Q: What does LDA give for AlPt2Sr (R-3m, no. 166)?
A: The atomic volume is 20.9 Å³ per atom.

Q: What does PET-OMat-S (machine-learned potential) give for ScTi2Zn6 (P6/mmm, no. 191)?
A: The atomic volume is 16.0 Å³ per atom.